Computed values

## rhombohedral GaAl4AsSb4 (space group R3m, no. 160)
DFT (PBEsol) results
remark: without LO-TO splitting
highest zone-center phonon: 350 cm-1

## Nb2PdSi2 (space group P4/mbm), (100) surface, 9.6 Å film
HSE06 hybrid DFT results
work function: 3.81 eV

## triclinic MgMn2P2O8F2 (space group P1, no. 1), neutral missing Mn atom (VMn) (site 2 of 2), 30-atom host supercell
BEEF-vdW results
net spin moment of the cell: 9 μB
largest spin moment on one atom: 2.805 μB

## FePd3Cu (space group Cmcm), (001) surface, 7.7 Å film
GAM results
magnetic moment: 0.84 μB/atom

## tetragonal Cd2SiGeP4 (space group I-4, no. 82)
HSE06 hybrid DFT results
bulk modulus: 79 GPa

## tetragonal BaAg2GaSn (space group P4/nmm, no. 129), (100) surface, 7.1 Å thick film
DFT (PBEsol) results
surface energy: 0.75 J/m2

## monoclinic K2SCl6 (space group C2/m, no. 12), (110) surface, 11.1 Å thick film
DFT (PBEsol) results
electron affinity: 4.18 eV

## ScInGaAlO6 (space group R3)
MS0 results
calculated band gap: 3.30 eV

## tetragonal In2SnS (space group I-42d, no. 122), Sb substitutional on Sn (SbSn), 1/8 substitution
r2SCAN+D3(BJ)+SOC results
remark: doubtful: it includes the strain energy of another functional's geometry
substitution energy: 0.14 eV

## HfTi2VSe8, isolated sheet
DFT (PBEsol) results
density of states within about 0.4 eV of the Fermi level: 0.409 states/eV per atom
spin polarisation near the Fermi level: 40.50 %
largest spin moment on one atom: 1.044 μB

## Ge2SSe3 (space group Cm)
r2SCAN+D3(BJ) results
calculated widest gap near the Fermi level: 1.428 eV
calculated gap between filled and empty levels: 1.428 eV

## V2MoMn, slab cut parallel to the (110) plane, ~8 Å thick, outermost Mn replaced by Fe
optB86b-vdW results
work function: 4.82 eV

## cubic Ti3TaN (space group Pm-3m, no. 221)
DFT (PBEsol) results
volume: 14.1 Å³/atom

## monoclinic Nb3WV2C6 (space group Pm, no. 6), neutral missing Nb atom (Va_Nb) (site 2 of 3), 24-atom supercell, elemental reference states
r2SCAN+D3(BJ)+SOC results
formation energy: 4.28 eV

## monoclinic ordered Si1.5Ge0.5C3 (space group Cm, no. 8)
HSE06 hybrid DFT results
calculated band gap: 1.25 eV

## monoclinic HfTiS2Se2 (space group P2/m, no. 10), isolated sheet, 2 ML
r2SCAN meta-GGA results
remark: doubtful: the gap is so narrow that the bands may be crossed or inverted
calculated smallest direct gap: 0.208 eV

## YRe4Si2 (space group P42/mnm), (001) surface, 4.1 Å film
r2SCAN meta-GGA results
mean distance to the nearest neighbour: 2.476 Å
distance between the film's outermost nuclei: 2.322 Å
shortest distance between two atoms: 2.396 Å

## CaGeO3 perovskite (space group Pnma, no. 62), S substitutional on O (SO) (4-fold site), 1/24 substitution
HSE06 hybrid DFT results
calculated widest gap near the Fermi level: 3.014 eV
calculated gap between filled and empty levels: 3.014 eV

## ZnAl (space group P4/mmm), Mg substituting for Zn, 1 in 16
HSE06 hybrid DFT results
substitution energy: -0.04 eV

## orthorhombic ZrNb2C2 (space group Immm, no. 71), (100) surface, 6.4 Å thick film
DFT (PBEsol) results
work function: 3.43 eV

## In6GaBi2, slab cut parallel to the (001) plane, ≈8-Å-thick layer with the outermost In substituted by Mg, indices in the ordered crystal's lattice basis
AM05 results
density of states within about 0.2 eV of the Fermi level: 0.491 states/eV per atom

## Co3Pd (space group I4/mmm)
vdW-DF2 results
density of states within about 0.4 eV of the Fermi level: 1.058 states/eV per atom
spin polarisation near the Fermi level: -74.07 %
largest spin moment on one atom: 1.759 μB

## tetragonal Pd2AgGa (space group P4/mmm, no. 123), (110) surface, 6.2 Å thick film
DFT-LDA results
remark: doubtful: it includes the strain energy of another functional's geometry
surface energy: 1.55 J/m2

## cubic LiCu3ZrTe4 (space group P-43m, no. 215)
HSE06 hybrid DFT results
median energy of the optical transitions: 4.909 eV